r2SCAN run on HfZrSe2Te2 in P2/m finished: mean density of states in a window of roughly ±0.4 eV centred on E_F = 0.185 states/eV per atom
rVV10 run on Nb4CN3 in Pm-3m, cubic finished: mean density of states in a window of roughly ±0.4 eV centred on E_F = 0.520 states/eV per atom
RPBE run on C15 CaIr2 in Fd-3m, cubic, neutral B in an interstitial position, 24-atom host supercell finished: mean density of states in a window of roughly ±0.4 eV centred on E_F = 0.731 states/eV per atom
rev-vdW-DF2 run on TiMoS4 in R3m, rhombohedral, substitutional P on the S site (site 2 of 4), 1 out of 16 finished: mean density of states in a window of roughly ±0.4 eV centred on E_F = 0.255 states/eV per atom
LDA run on TiVO4 in Cmmm, orthorhombic, biaxial ε_∥ = +1% on (001) ≡ {001}_tet finished: mean density of states in a window of roughly ±0.4 eV centred on E_F = 0.435 states/eV per atom, degree of spin polarisation around E_F = 85.48 %, maximum atom-resolved spin moment = 1.034 μ_B
PBE run on HfNb2CN2 in P-3m1, trigonal, substitutional Zr on the Hf site, 1 out of 4 finished: mean density of states in a window of roughly ±0.4 eV centred on E_F = 0.360 states/eV per atom
PBE run on Ag, substitutional Au, 6.25% Au doping finished: mean density of states in a window of roughly ±0.4 eV centred on E_F = 0.268 states/eV per atom
optB88-vdW run on Ru3Ir5 in Amm2, orthorhombic, substitutional Cu on the Ru site (site 1 of 3), 8.33% Cu doping finished: mean density of states in a window of roughly ±0.4 eV centred on E_F = 1.013 states/eV per atom
LAK run on hexagonal TaB2, substitutional Pb on the Ta site, 1 out of 8 finished: mean density of states in a window of roughly ±0.4 eV centred on E_F = 0.340 states/eV per atom
rev-vdW-DF2 run on WVS2Se2 in P3m1, trigonal, substitutional P on the S site (next to 3 V), 25% P doping finished: mean density of states in a window of roughly ±0.4 eV centred on E_F = 0.361 states/eV per atom, degree of spin polarisation around E_F = -8.84 %, total spin magnetic moment of the cell = 0.758 μ_B, maximum atom-resolved spin moment = 0.711 μ_B
TPSS run on W2MoGe2Si4 in Imm2, neutral W vacancy, 27-atom cell finished: mean density of states in a window of roughly ±0.4 eV centred on E_F = 0.175 states/eV per atom
PBE run on MoTaS4 in P-6m2, hexagonal, substitutional Sb on the S site (next to 3 Ta), 1 out of 16 finished: mean density of states in a window of roughly ±0.4 eV centred on E_F = 0.308 states/eV per atom
AM05 run on Ru, neutral lattice vacancy, 36-atom host supercell finished: mean density of states in a window of roughly ±0.4 eV centred on E_F = 0.833 states/eV per atom
PBEsol run on AlB2-type NbB2 in P6/mmm, hexagonal, substitutional Mo on the Nb site, 1 out of 8 finished: mean density of states in a window of roughly ±0.4 eV centred on E_F = 0.322 states/eV per atom
LDA run on δ-MoN in P63mc, hexagonal, substitutional O on the N site (site 2 of 2), 12.5% O doping finished: mean density of states in a window of roughly ±0.4 eV centred on E_F = 0.366 states/eV per atom
PBEsol run on Ti6C5N in P-3m1 finished: mean density of states in a window of roughly ±0.4 eV centred on E_F = 0.208 states/eV per atom
LDA run on LiTi2O4 in I41/amd, tetragonal, substitutional Ag on the Li site, 1 out of 4 finished: mean density of states in a window of roughly ±0.4 eV centred on E_F = 0.365 states/eV per atom
r2SCAN run on GeSb2SeTe3 in R3m, rhombohedral, neutral native Sb interstitial, 28-atom host supercell finished: mean density of states in a window of roughly ±0.4 eV centred on E_F = 0.405 states/eV per atom
PBEsol run on GeSi2C2Sn in P3m1, neutral H interstitial, 24-atom cell finished: mean density of states in a window of roughly ±0.4 eV centred on E_F = 0.091 states/eV per atom
LDA run on V5B2Si in Fmmm, orthorhombic, substitutional Nb on the vanadium site (3-fold site), 1 out of 20 finished: mean density of states in a window of roughly ±0.4 eV centred on E_F = 0.455 states/eV per atom
LDA run on Si2CGe in R3m, rhombohedral, substitutional Al on the Si site (3-fold site), 1 out of 14 (remark: doubtful) finished: mean density of states in a window of roughly ±0.4 eV centred on E_F = 0.207 states/eV per atom
PBEsol run on CoNi2PdGe2Si2 in Pm, monoclinic finished: mean density of states in a window of roughly ±0.4 eV centred on E_F = 0.346 states/eV per atom
r2SCAN run on MnTe2 in Pa-3, cubic, substitutional As on the Te site, 1 out of 16 (remark: not the ground state) finished: mean density of states in a window of roughly ±0.4 eV centred on E_F = 0.470 states/eV per atom, degree of spin polarisation around E_F = -0.40 %, total spin magnetic moment of the cell = 26.11 μ_B, maximum atom-resolved spin moment = 3.623 μ_B
PBE run on TiTaNbC3 in P3m1, Sn substituting for Ta, 1 in 4 finished: mean density of states in a window of roughly ±0.4 eV centred on E_F = 0.298 states/eV per atom
PBEsol run on Pt2Cd3Ga in Pn-3m, cubic (remark: doubtful) finished: mean density of states in a window of roughly ±0.4 eV centred on E_F = 0.379 states/eV per atom
PBEsol run on CdSe in P63/mmc (remark: doubtful) finished: mean density of states in a window of roughly ±0.4 eV centred on E_F = 0.062 states/eV per atom
PBE run on TiMoC in P3m1, trigonal finished: mean density of states in a window of roughly ±0.4 eV centred on E_F = 0.608 states/eV per atom
PBEsol run on ZrNbCN in P4/mmm, V substituting for Zr, 25% V finished: mean density of states in a window of roughly ±0.4 eV centred on E_F = 0.422 states/eV per atom
PBEsol run on TiTaCN in R3m, rhombohedral finished: mean density of states in a window of roughly ±0.4 eV centred on E_F = 0.324 states/eV per atom
PBE run on L10 AuCu finished: mean density of states in a window of roughly ±0.4 eV centred on E_F = 0.303 states/eV per atom
LDA run on TaC in I4/mmm, tetragonal, ε_biaxial = -2%, strain plane (001) (remark: doubtful: the k-mesh, or the interpolation on it, may be too coarse) finished: mean density of states in a window of roughly ±0.4 eV centred on E_F = 0.306 states/eV per atom
r2SCAN run on Al4CoRu3 in Im-3m, cubic (remark: doubtful) finished: mean density of states in a window of roughly ±0.4 eV centred on E_F = 0.620 states/eV per atom